DFT results

- UAmO4 [R-3m]: r2SCAN+U atomic volume 13.4 Å³ per atom
- TaNi6Sn [P4/mmm]: r2SCAN meta-GGA resistivity × MFP, worst axis 25.0 ×10⁻¹⁶ Ω m²
- La2Zn4GaSi3 [P-4m2]: r2SCAN meta-GGA unscreened Drude plasma frequency ħω_p 4.06 eV, minimum unscreened plasma energy over polarizations 2.49 eV, lowest plasmon energy ħω_pl 14.10 eV, solar absorptance of an opaque sample 41 %, fraction of daylight transmitted by a 10-nm-thick film 18 %, spectral width of the hyperbolic regime 0.00 eV
- Nd3WO6(BO3) [P6_3]: r2SCAN meta-GGA CBM effective mass 3.30 mₑ
- TbCoSi3 [I4mm]: r2SCAN meta-GGA real permittivity ε′ at 633 nm 1.7, imaginary relative permittivity (2nk) at 633 nm 28
- ordered TiFeCoIn0.5Ga0.5 [P-4m2]: r2SCAN meta-GGA size of the Ga NMR quadrupolar coupling CQ 2.71 MHz, highest Ga NQR frequency 1.36 MHz
- YNbGe [P4/nmm]: r2SCAN meta-GGA local magnetic moment on Y 0.23 μB, local magnetic moment on Nb 0.07 μB
- Nb3VMo4 [Pmmm]: r2SCAN meta-GGA interband contribution to ε2 at 3 eV 19, interband contribution to ε2 at 5 eV 19
- V2Mn4Ga3C3 [C2/c]: r2SCAN meta-GGA plasma frequency 1.73 eV, r.m.s. Fermi speed 1.62 ×10⁵ m/s, bulk resistivity × electron mean free path 29.5 ×10⁻¹⁶ Ω m², lowest plasma frequency ωp 1.18 eV, maximum plasma frequency 2.02 eV, electrical resistivity times electron mean free path (ρ·λ) for transport along the best axis 22.5 ×10⁻¹⁶ Ω m²
- Rb3Bi2ScSe6 [C2/m]: r2SCAN+rVV10 size of the Sc NMR quadrupolar coupling CQ 3.12 MHz, highest Sc NQR frequency 0.660 MHz
- Li3CuB3O7 [P-1]: r2SCAN meta-GGA bulk elastic modulus 62 GPa
- chromium(III) phosphate (CrPO4) [Pnma]: r2SCAN+U shifted to the HSE06 gap absorption threshold for vertical transitions at α = 1 μm⁻¹ 4.46 eV, calculated absorption edge offset above Eg 0.07 eV, absorption threshold for vertical transitions at α = 10 μm⁻¹ 4.60 eV, α at 589 nm (direct transitions only) 0.00 per μm, limiting efficiency of a 0.5-micrometre-thick solar cell based on the direct absorption spectrum 0.0 %
- BaAg6Bi2 [P4/mmm]: r2SCAN+rVV10 nearest-neighbour spacing d(Ag–Ag) 2.82 Å, Ag–Bi nearest-neighbor distance 2.89 Å, Ba–Bi nearest-neighbor distance 3.71 Å
- C10H10ClNO4 [P21/m]: r2SCAN+rVV10 number of electrons in occupied 2p states per C atom 2.6, VBM-referenced center of mass of the occupied C 2p partial DOS -4.56 eV, number of electrons in occupied 1s states per H atom 0.6, VBM-referenced center of mass of the occupied H 1s partial DOS -6.05 eV, number of electrons in occupied 2p states per O atom 4.7, VBM-referenced center of mass of the occupied O 2p partial DOS -3.10 eV
- Ni5Pt6Ge [Immm]: r2SCAN meta-GGA Fermi-level DOS projected onto Ni 3d orbitals (per eV per Ni atom) 1.33, Fermi-level DOS projected onto Pt 5d orbitals (per eV per Pt atom) 0.52, Fermi-level DOS projected onto Ge 4s orbitals (per eV per Ge atom) 0.097, Fermi-level DOS projected onto Ge 4p orbitals (per eV per Ge atom) 0.22
- BaCa2MgPt [P4/mmm]: r2SCAN meta-GGA interband contribution to ε2 at 0.5 eV 23, interband contribution to ε2 at 0.75 eV 22, interband contribution to ε2 at 1 eV 23, interband contribution to ε2 at 1.25 eV 20, interband contribution to ε2 at 1.5 eV 17, interband contribution to ε2 at 2 eV 10
- CaPd3O6 [Cmmm]: r2SCAN meta-GGA Pd–O nearest-neighbor distance 1.98 Å, Ca–O nearest-neighbor distance 2.31 Å
- UCmO4 [R-3m]: r2SCAN+U U spin moment magnitude (with SOC) 0.81 μB, Cm-site μ_spin magnitude (incl. SO coupling) 6.27 μB
- CsMo3Se3 [P6_3/m]: r2SCAN+rVV10 ΔEf -0.86 eV atom⁻¹
- K3NbTe4 [I-43m]: HSE06 hybrid DFT calculated band-gap energy 1.58 eV
- Sr2NiZn2As3 [P63/mmc]: r2SCAN meta-GGA ΔEf -0.83 eV atom⁻¹
- PbTi(PO4)2 [C2/c]: HSE06 hybrid DFT calculated minimum direct band gap 4.25 eV, calculated band gap with SOC 4.22 eV, calculated lowest direct bandgap including spin-orbit interaction 4.23 eV
- Sc6C2PS3 [C2/m]: r2SCAN meta-GGA elastic constant C44 87.2 GPa, elastic constant C55 89.0 GPa, elastic constant C66 90.0 GPa, elastic constant C15 -12.1 GPa, elastic constant C25 13.1 GPa, elastic constant C35 0.2 GPa
- Ba4LaPt3O12 [C2/m]: r2SCAN meta-GGA atomic volume 15.7 Å³ per atom
- sodium tetrahydroxyborate (NaB(OH)4) [P2_1/c]: r2SCAN+rVV10 shifted to the HSE06 gap refractive index at 589 nm at 31° to the c axis 1.47, index of refraction at 589 nm along a principal axis tilted 54° from a 1.49, refractive index nb at 589 nm 1.50 [expt.: NaB(OH)4 (P-1): refractive index 1.484 (at 589 nm, greatest principal value)]
- Mg7In6 [R-3m]: r2SCAN meta-GGA DOS(EF) 0.41 per eV per atom
- K3BiNp2Se6 [C2/m]: r2SCAN+rVV10 effective mass of holes in the a direction 4.2 mₑ, out-of-plane hole effective mass (⊥ ab) 44 mₑ
- Ta4FeSi [P4/mcc]: r2SCAN meta-GGA G 124 GPa, modulus of elasticity 314 GPa, negative ratio of transverse to axial strain 0.26, crystal density 14 g cm⁻³, bulk modulus (K) 219 GPa, A^U 0.02
- Tl4Y3NpSe8 [R-3m]: r2SCAN+rVV10 avg. Bader charge (Tl) 0.57 e, avg. Bader charge (Y) 1.95 e, avg. Bader charge (Np) 1.78 e, avg. Bader charge (Se) -1.24 e
- Sr3BN3 [P4/mmm]: r2SCAN meta-GGA energy separation between the two highest valence bands 0.00 eV
- Mn2Rh4GaGe [R-3m]: r2SCAN meta-GGA optical reflectivity R at 450 nm 46 %, optical reflectivity R at 550 nm 48 %, optical reflectivity R at 633 nm 51 %, optical reflectivity R at 650 nm 51 %
- Zr4Ta2C5 [C2/m]: r2SCAN meta-GGA elastic constant C44 166 GPa, elastic constant C55 173 GPa, elastic constant C66 149 GPa, elastic constant C15 -18.4 GPa, elastic constant C25 26.0 GPa, elastic constant C35 10.2 GPa